| formula | symmetry | system | method | remark | result |
|---|---|---|---|---|---|
| CsLi3Nb4S12 | Im-3 | - | MACE-MPA-0 (machine-learned potential) | - | GH 25.51 GPa; Young's modulus (Voigt–Reuss–Hill average) 66.60 GPa; elastic modulus C11 113.2 GPa; elastic modulus C12 28.91 GPa; elastic modulus C44 18.00 GPa; maximum zone-centre vibrational frequency of the computational cell 354.6 cm-1 |
| Ga2Zn2Pt2Sc | R-3m | (0001)-oriented surface, 6.9 Å thin film | hybrid DFT (HSE06) | - | work function φ 3.99 eV |
| YbAu2Si2 | I4/mmm | (100) surface, 6.4 Å film | DFT (r2SCAN) | doubtful | DOS near EF (about ±0.2 eV) 1.594 states/eV per atom |
| MnCuGa | P-62m | (10-10) surface, 8.1 Å film | DFT-PBEsol | - | magnetization M 1.08 μ_B/atom |